First-principles data

Formula, Space group, Theory, Magnetic moment [Bohr magnetons per atom]
Fe3 Li2 O8 Sb1, "P6_3mc, no. 186", r2SCAN+U, 0.00
Ag1 Al2 Zn1, "R3m, no. 160", r2SCAN, 0.00
Mg4 O16 Th1 Ti5, "Cm, no. 8", r2SCANh, 0.00
Pb2 Pt1, "I4/mcm, no. 140", r2SCAN, 0.00
Ag8InGa7Te8S8, P1, HSEsol, 0.00
Au1 Ga1, "Pnma, no. 62", PBEsol, 0.00
Cu16 Ga15 Ni1 S8 Se24, "P1, no. 1", r2SCAN, 0.00
alpha-hafnium oxide phosphate, -, r2SCAN+rVV10, 0.00
Cd3 Mg8 S12 Zn1, "P1, no. 1", r2SCANh, 0.00
Ca1 Cu9 Ga2, "I4_1/amd, no. 141", r2SCAN, 0.00
As7 F48 N8 S16 Ta1, "C2/m, no. 12", rev-vdW-DF2, 0.00
Pd2 Y3, "R-3, no. 148", r2SCAN, 0.00